Computed values

Formula, Space group, System, Theory, Remark, net spin magnetisation per cell [Bohr magnetons], Largest local spin magnetic moment μ_spin [Bohr magnetons]
Bi4Se3Te3, Cm, "neutral Se-on-Bi antisite (site 1 of 4), 30-atom cell", r2SCAN+D3(BJ), doubtful, 0.333, 0.088
AlInN2, P3m1, "point defect Va_In (q = 0) (site 1 of 3), 36-atom cell", DFT-PBE, "doubtful: the moment doesn't fit the electron count, so bands are partly filled on this k-mesh", 2.749, 0.573
ScAlO3, R3c, "neutral Al vacancy, 40-atom cell", DFT-PBE, -, 2.998, 0.383
InGa6AlN8, P-42m, "neutral Ga vacancy (site 1 of 3), 32-atom cell", DFT-PBE, -, 3, 0.451
I4SSb4Se3, Pm, "point defect Va_Sb (q = 0) (site 2 of 4), 24-atom cell", PBE+D3(BJ), doubtful, 0.476, 0.060
Se5Te3W4, P3m1, "point defect Sb_Te (site 2 of 3), 1 in 9", vdW-DF-cx, doubtful, 0.001, 0.000
α-alumina, -, "point defect Ti_Al, 1 in 16", DFT (LDA), -, 1, 0.987
AlBi2O6Sc, R3, "point defect Sn_Bi (site 1 of 2), 1 in 6", DFT (LDA), doubtful, 0.120, 0.044
TiSiN2O, P1, "neutral N vacancy (next to 1 Si and 2 Ti), 30-atom cell", DFT-PBE, -, 1, 0.557
wurtzite boron nitride, -, "point defect Si_B, 1 in 24", DFT-PBEsol, doubtful, 0.153, 0.009
AlGaP2, R3m, "point defect Va_Ga (q = 0), under +4.5% of biaxial strain in the (0001) plane ({111} on the underlying cubic axes), 28-atom cell", DFT-PBEsol, -, 2.926, 0.280
IGZO, R3m, "point defect Zn_In (q = 0), 28-atom cell", DFT-PBE, -, 0.995, 0.115
cesium chloride, Pm-3m, "point defect Se_Cl, 1 in 16", DFT-PBEsol, -, 1, 0.928
Mo2SSe3, P3m1, "point defect Va_Mo (q = 0) (next to 3 S and 3 Se), 24-atom cell", r2SCAN+D3(BJ), doubtful, 0.400, 0.227
Al2Bi2Cl8Cu2S3, P63/m, "point defect Pb_Bi, 1 in 4", PBE+D3(BJ), doubtful, 0.156, 0.042
K2NbO6Ta, P4/mmm, "point defect Va_K (q = 0), 30-atom cell", PBE0, doubtful, 0.500, 0.047
GaAlN2, Pmc21, "neutral Al vacancy, 32-atom cell", PBE+D3(BJ), -, 3, 0.427
GeN4Si2, Pm, "point defect Va_N (q = 0) (site 5 of 8), 28-atom cell", PBE0, doubtful, 0.250, 0.048
AsCd2P3Sn2, C2, "point defect As_Cd (q = 0), 32-atom cell", DFT-r2SCAN, doubtful, 0.218, 0.036
AlGa2NP2, Imm2, "point defect P_i (q = 0), 30-atom cell", mBJ, -, 1, 0.287
sulvanite-type copper tantalum sulfide, -, "point defect Ni_Cu, 1 in 12", AM05, -, 1, 0.595
Mo2Se3Te, P-3m1, "neutral Mo vacancy (next to 6 Se), 36-atom cell", DFT-PBE, "doubtful: the moment doesn't fit the electron count, so bands are partly filled on this k-mesh", 0.655, 0.085
wurtzite magnesium oxide, P63mc, "point defect N_O, 6.25% N", r2SCAN+rVV10, -, 1, 0.615
β-Si3N4, P63/m, "neutral Si vacancy, 28-atom cell", DFT-PBEsol, "doubtful: the moment doesn't fit the electron count, so bands are partly filled on this k-mesh", 3.75, 0.346